Simulation summary

With PBEsol, we obtain for Ge1 O8 Si1 Sn2 in P1, no. 1 a mixing energy relative to SnSiO₄ and SnGeO₄ in the Pc structure of 2.586 meV atom⁻¹.